{"formula": "trigonal YAgTe2", "sg": "P-3m1", "xc": "hybrid DFT (HSE06)", "calculated band gap [eV]": 1.15}
{"formula": "rhombohedral H3B7O9", "sg": "R3", "xc": "DFT (PBE)", "calculated band gap [eV]": 5.70}